gaseous InOF (name: fluorooxoindium) was studied in PBE0-D3(BJ)//ωB97X-D3(BJ) (remark: not checked against measurements), where its vertical ionisation energy (VIE) equals 9.88 eV, its adiabatic ionization potential equals 9.66 eV, its vertical electron affinity equals 1.14 eV, its adiabatic electron affinity (AEA) equals 2.06 eV and its vertical photodetachment energy of the anion equals 2.99 eV.

Within B2GP-PLYP-D3(BJ)//ωB97X-D3(BJ), gaseous AlMe(OEt) (name: ethoxo(methyl)aluminium) (remark: not checked against measurements) is found to have a vertical ionisation energy (VIE) of 7.20 eV, an adiabatic ionization potential of 6.25 eV, a vertical electron affinity of 0.72 eV, an adiabatic electron affinity (AEA) of 1.02 eV and a vertical photodetachment energy of the anion of 1.28 eV.

gaseous SiH3(iBu) (name: isobutylsilane) was studied in CCSD(T)//ωB97X-D3(BJ) (remark: not checked against measurements), where its vertical ionisation energy (VIE) equals 10.67 eV and its adiabatic ionization potential equals 9.65 eV.

gaseous ZnH(OSiMe3) (name: hydrido(trimethylsiloxo)zinc) was studied in PBE0-D3(BJ)//ωB97X-D3(BJ) (remark: not checked against measurements), where its vertical ionisation energy (VIE) equals 9.43 eV, its adiabatic ionization potential equals 8.72 eV, its adiabatic electron affinity (AEA) equals 0.07 eV and its vertical photodetachment energy of the anion equals 1.29 eV.

Within PBE0-D3(BJ)//ωB97X-D3(BJ), gaseous SiH3(tBu) (name: (tert-butyl)silane) (remark: not checked against measurements) is found to have a vertical ionisation energy (VIE) of 9.75 eV and an adiabatic ionization potential of 8.79 eV.

gaseous nHexNH2 (name: hexylamine) was studied in B2GP-PLYP-D3(BJ)//ωB97X-D3(BJ), where its vertical ionisation energy (VIE) equals 9.36 eV and its adiabatic ionization potential equals 8.48 eV.

gaseous SiCl2(NHMe2) (name: dichloro(dimethylamine)silicon) was studied in ωB97M-V//ωB97X-D3(BJ) (remark: not checked against measurements), where its vertical ionisation energy (VIE) equals 8.35 eV, its adiabatic ionization potential equals 7.57 eV, its EA (adiabatic, anion made up of loosely associated fragments) equals 0.24 eV and its VDE of the anionic complex of weakly interacting fragments equals 2.46 eV.

gaseous Pd(PMe3) (name: (trimethylphosphine)palladium) was studied in r2SCAN-D4//ωB97X-D3(BJ) (remark: not checked against measurements), where its vertical ionisation energy (VIE) equals 6.85 eV and its adiabatic ionization potential equals 6.67 eV.

gaseous Hf(EtCp) (name: (ethylcyclopentadienyl)hafnium) was studied in B2GP-PLYP-D3(BJ)//ωB97X-D3(BJ) (remark: not checked against measurements; spin-contaminated), where its vertical ionisation energy (VIE) equals 5.82 eV and its vertical electron affinity equals 0.15 eV.

gaseous CrO (name: chromium monoxide) was studied in ωB97M-V//ωB97X-D3(BJ) (remark: not checked against measurements), where its vertical ionisation energy (VIE) equals 8.04 eV and its vertical electron affinity equals 1.19 eV.

gaseous Cu(acac)(PF3) (name: (acetylacetonato)(trifluorophosphine)copper) was studied in PBE0-D3(BJ)//ωB97X-D3(BJ) (remark: not checked against measurements), where its vertical ionisation energy (VIE) equals 8.29 eV, its adiabatic ionization potential equals 7.88 eV, its adiabatic electron affinity (AEA) equals 0.38 eV and its vertical photodetachment energy of the anion equals 3.05 eV.

Within PBE0-D3(BJ)//ωB97X-D3(BJ), gaseous C2H4 (name: ethylene) is found to have a vertical ionisation energy (VIE) of 10.51 eV and an adiabatic ionization potential of 10.21 eV.